We ran r2SCAN-L on 1T-platinum(IV) selenide (+1.12% shear strain between [1-100] and [11-20]) and found that its density of electronic states g(E) within roughly 0.2 eV on either side of the Fermi level is 0.165 states/eV per atom and its Fermi-surface average of v_F is 3.265 10⁵ m/s.
When Pd5In (space group Cmmm) (+1.2% shear strain between [010] and [100]) is calculated with PBEsol, the density of electronic states g(E) within roughly 0.2 eV on either side of the Fermi level is 0.915 states/eV per atom, the strain energy per atom is 0.598 meV/atom and the shear stress σ_s is 1.042 GPa.
When RuGeO4 (space group Cmmm) (on the lattice of RuWO4) is calculated with r²SCAN, the density of electronic states g(E) within roughly 0.2 eV on either side of the Fermi level is 0.592 states/eV per atom.
When Si4GeSn3 (space group P3m1) (+1.6% biaxial strain in the (0001) plane) is calculated with PBEsol, the density of electronic states g(E) within roughly 0.2 eV on either side of the Fermi level is 0.039 states/eV per atom, the strain energy per atom is 5.739 meV/atom and the avg. in-plane stress (+ = tension) is 2.256 GPa.
When CoNi5Cu4 (space group P4/mmm) is calculated with PBEsol+SOC, the density of electronic states g(E) within roughly 0.2 eV on either side of the Fermi level is 1.097 states/eV per atom, the highest spin magnetic moment among all atomic sites is 1.647 Bohr magnetons and the highest atom-resolved orbital moment m_L in absolute value is 0.076 Bohr magnetons.
When Pd2Sn3 (space group P63/mmc) (-4.5% biaxial strain in the (10-10) plane, other dimensions held) is calculated with r²SCAN, the density of electronic states g(E) within roughly 0.2 eV on either side of the Fermi level is 0.262 states/eV per atom, the strain energy per atom is 68.83 meV/atom and the avg. in-plane stress (+ = tension) is -12.72 GPa.
We ran rMS-RPBEl on SnTe2 (space group P63mc) (-1.5% uniaxial strain along [0001]) and found that its density of electronic states g(E) within roughly 0.2 eV on either side of the Fermi level is 0.422 states/eV per atom.
When ScAu4Sn (space group F-43m) is calculated with LDA (VWN), the density of electronic states g(E) within roughly 0.2 eV on either side of the Fermi level is 0.488 states/eV per atom.
We ran OFR2 on PdPt2Al (space group P4/mmm) and found that its density of electronic states g(E) within roughly 0.2 eV on either side of the Fermi level is 0.750 states/eV per atom and its Fermi-surface average of v_F is 3.834 10⁵ m/s.
When HfSe (space group P63/mmc) is calculated with PBEsol, the density of electronic states g(E) within roughly 0.2 eV on either side of the Fermi level is 0.274 states/eV per atom and the Fermi-surface average of v_F is 5.113 10⁵ m/s.
When Ti4CrN4 (space group I4/m) (+3.6% biaxial strain in the (001) plane) is calculated with mBEEF, the density of electronic states g(E) within roughly 0.2 eV on either side of the Fermi level is 0.487 states/eV per atom, the spin polarization ratio near the Fermi energy is 10.05 % and the highest spin magnetic moment among all atomic sites is 2.952 Bohr magnetons.
When titanium(II) selenide (space group P63/mmc) is calculated with LDA, the density of electronic states g(E) within roughly 0.2 eV on either side of the Fermi level is 0.570 states/eV per atom.
We ran mBEEF on Fe2WCSn (space group P4/mmm) (-1% biaxial strain in the (001) plane) and found that its density of electronic states g(E) within roughly 0.2 eV on either side of the Fermi level is 0.549 states/eV per atom, its spin polarization ratio near the Fermi energy is -59.38 % and its highest spin magnetic moment among all atomic sites is 2.110 Bohr magnetons.
We ran r2SCAN-L on Hf2Ti2BiSb (space group I4mm) and found that its density of electronic states g(E) within roughly 0.2 eV on either side of the Fermi level is 0.646 states/eV per atom.
We ran PBEsol on CrNi3 (space group Pmmm) and found that its density of electronic states g(E) within roughly 0.2 eV on either side of the Fermi level is 1.309 states/eV per atom, its Fermi-surface average of v_F is 2.425 10⁵ m/s, its spin polarization ratio near the Fermi energy is 7.08 %, its Hill shear modulus is 116.3 GPa, its isotropic Young's modulus in the Voigt–Reuss–Hill (VRH) scheme is 301.2 GPa and its highest spin magnetic moment among all atomic sites is 0.300 Bohr magnetons.
When Y4BiSb3 (space group Cmmm) is calculated with r²SCAN, the density of electronic states g(E) within roughly 0.2 eV on either side of the Fermi level is 0.111 states/eV per atom.